Computed values

monoclinic ZrO2 (P21/c), Zr interstitial, charge -1, spin 1/2, about C1 symmetry, nucleus: Zr with 7 O at 2.14 to 2.31 Å and 1 Zr at 2.67 Å, with the most spin; DD-PBE0 on HSE06 geometries (remark: hardly checked against measurements for such a metal; the orbital term is left out, and may be large; the isotropic part lacks core polarization); Zr-91 spin-dipolar hyperfine constant A_dip (A∥ = A_iso + 2A_dip) -14.8 MHz
HfZrO4 (Pc), C on O's site, polar orthorhombic phase, Hf and Zr in alternate (001) planes, charge -1, spin 1/2, on the O site with 2 Hf and 2 Zr at a mean 2.19 Å, about C1 symmetry, nucleus: Zr with 6 O at 2.04 to 2.32 Å and 1 C at 2.19 Å, 2.19 Å from the atom with the most spin; HSE06 hybrid DFT (remark: this charge is never the stable one; the isotropic part lacks core polarization); Zr-91 spin-dipolar hyperfine constant A_dip (A∥ = A_iso + 2A_dip) -8.80 MHz